Computed values

Crystal  Symmetry  Case  Functional  Remark  Result
Bi3Ca8SbO2  No. 38  -  rSCAN  -  conduction-band effective mass 0.23 m_0
ordered Ga0.6Al0.4N  No. 8  point defect Va_Ga^{×} (site 1 of 3), supercell size: 30 atoms  PBEsol  -  total spin moment per cell 3 μB; largest atomic spin magnetic moment 0.453 μB
W4Se5Te3  P3m1  Sb substituting for Se (site 3 of 5), 1 in 15  PBE+D3(BJ)  doubtful  total spin moment per cell 0.237 μB; largest atomic spin magnetic moment 0.028 μB
rocksalt lead telluride  -  point defect Sb_Te, 1/16 substitution  PBE  -  lattice parameter a 6.557 Å; average distance from the dopant site to its 6 nearest neighbors 3.229 Å; per-atom volume change ΔV/V_0 -0.506 %